Simulation summary

With r2SCAN+rVV10, we obtain for Fe$_{4}$S$_{3}$ [#2] a formation energy per atom of -0.36 eV/atom. Calculations on triclinic CuAg2SbO4 [P-1, #2] with r2SCAN+rVV10 yield a magnetic moment of 0.08 μB per atom. Calculations on CuZr$_{2}$MoN$_{4}$ [#2] with DFT-r2SCAN yield a formation energy per atom of -1.09 eV/atom. With DFT-r2SCAN, we obtain for In$_{4}$C$_{4}$PH$_{12}$ClF$_{12}$ [#8] a shear elastic modulus of 23 GPa and a Young's modulus of 62 GPa. With DFT-r2SCAN, we obtain for Lu$_{2}$RuO$_{5}$ [#15] a ρ$_{calc}$ of 8.99 g/cm3, a ΔE vs. competing phases of 88 meV per atom and an atomisation energy per atom of 6.43 eV/atom. With r2SCAN+U+rVV10, we obtain for La$_{2}$Cu$_{3}$O$_{6}$ [#35] a maximum local magnetic moment of 0.61 μ_B, a saturation magnetisation μ_0M_s of 0.00 T and a ferromagnetic stabilization energy relative to the lowest competing magnetic order of -4 meV per magnetic atom. With DFT-r2SCAN, we obtain for HfMoRu [#99] a ρ$_{calc}$ of 12.65 g/cm3, a ΔE vs. competing phases of 21 meV per atom, an atomisation energy per atom of 6.65 eV/atom and a DOS at the Fermi level of 0.33 per eV per atom. Calculations on NbSiSb [#129] (spin polarisation off) with r2SCAN+rVV10 yield a ρ$_{calc}$ of 7.41 g/cm3, an atomisation energy per atom of 5.29 eV/atom and a DOS at the Fermi level of 0.155 per eV per atom. With DFT-r2SCAN, we obtain for the (0 0 1) facet of Pd$_{2}$CuHg [#123] an E$_{surf}$ of 1.19 J m⁻². With DFT-HSE06, we obtain for CrVSiO$_{5}$ [#15] a cell volume per atom of 10.9 A^3/atom. Calculations on Tl2Sb2TeSeS2 [P-1] with vdW-DF-cx yield a cell volume per atom of 28.9 A^3/atom. When MgAl2O4 (cubic, Fd-3m) is measured, the bulk modulus is 197.9 GPa. Calculations on magnesium aluminate [#31] with DFT-r2SCAN yield a bulk elastic modulus of 99 GPa. Calculations on Ge$_{5}$C$_{2}$F$_{2}$ [#2] with r2SCAN+rVV10 yield a ρ$_{calc}$ of 4.30 g/cm3, a ΔE vs. competing phases of 71 meV per atom, an atomisation energy per atom of 4.84 eV/atom and a DOS at the Fermi level of 0.01 per eV per atom. Calculations on calcium metaborate [#4] with DFT-r2SCAN yield a magnetic moment of 0.00 μB per atom. Calculations on BaNi$_{2}$HfO$_{6}$ [#5] with r2SCAN+U yield a maximum local magnetic moment of 1.67 μ_B, a saturation magnetisation μ_0M_s of 0.00 T and a ferromagnetic stabilization energy relative to the lowest competing magnetic order of -1 meV per magnetic atom. Calculations on ordered Mg$_{0.25}$Hg$_{0.75}$O [#2] with r2SCAN+rVV10 yield a formation energy per atom of -1.07 eV/atom.